Simulation summary

Crystal, Symmetry, Theory, Result
Hf2MnFe, P4/mmm, r2SCAN meta-GGA, Hf atomic magnetic moment μ(Hf) -0.48 μ_B; Mn atomic magnetic moment μ(Mn) 3.15 μ_B; Fe atomic magnetic moment μ(Fe) 2.08 μ_B
Fr2AmF6, P-3m1, r2SCAN meta-GGA, energy offset ΔE to the next same-spin valence band 0.34 eV; energy offset to the valence-band maximum of the other spin channel 2.12 eV
La2MoO6, P21/c, r2SCAN meta-GGA, splitting of the top two valence bands 0.00 eV
La2Ni3PtSi4, P-4m2, r2SCAN meta-GGA, Pt 5d electron count per atom (filled states) 8.9; mean energy of the filled platinum 5d states measured from the Fermi level -4.33 eV; Si 3p electron count per atom (filled states) 2.9; mean energy of the filled silicon 3p states measured from the Fermi level -3.45 eV
Nb12Sn3Ge, Pmmm, r2SCAN meta-GGA, reflectivity at 450 nm 53 %; reflectivity at 550 nm 55 %; reflectivity at 633 nm 56 %; reflectivity at 650 nm 56 %
SrPtSn2, Cmcm, r2SCAN meta-GGA, ε_2 at 0.5 eV excluding the intraband (Drude) term 42; ε_2 at 0.75 eV excluding the intraband (Drude) term 28; ε_2 at 1 eV excluding the intraband (Drude) term 25; ε_2 at 1.25 eV excluding the intraband (Drude) term 16; ε_2 at 1.5 eV excluding the intraband (Drude) term 12; ε_2 at 2 eV excluding the intraband (Drude) term 12
Ni3Co2Te8, C2/m, r2SCAN meta-GGA, E_f -0.1 eV per atom
Ca2BeGe2O7, P-421m, r2SCAN meta-GGA, E above hull 0.0 meV per atom; cohesive energy E_c 5.58 eV per atom; mass per unit volume 3.91 g cm⁻³